At the HSE06@PBE level, a (111) slab of potassium hexachloropalladate(IV) (K₂PdCl₆) (space group #225) (slab thickness = 23.0 Å) shows an ionization potential of 7.9 eV.
At the HSE06@PBE level, the (010) surface of BiInS3 (space group P21/m) (3.9 Å film) shows an ionization potential of 6.5 eV.
According to DFT (PBE), a freestanding sheet of niobium pentoxide (Nb₂O₅) (space group #11) (1L) has an ionization potential of 9.3 eV. Measurements on Nb2O5 (phase not stated) find an ionisation energy of 7.79 eV.
According to r²SCAN+rVV10, In₂GaAsSb₂ (010) (space group #44) (slab thickness = 19.9 Å) has an ionization potential of 4.7 eV.
At the r2SCAN meta-GGA level, Y₃C₂I (11-20) (space group #164) (slab thickness = 3.7 Å) shows an ionization potential of 2.0 eV.
According to HSE06@PBE, α-quartz germanium dioxide (10-11) (space group #154) (slab thickness = 10.5 Å) has an ionization potential of 9.0 eV.
According to PBE+D3(BJ), β-silicon nitride (0001) (slab thickness = 7.3 Å) has an ionization potential of 5.8 eV.
According to DFT (PBEsol), CaAl₂PbSi (11-20) (space group #156) (slab thickness = 8.7 Å) has an ionization potential of 3.7 eV.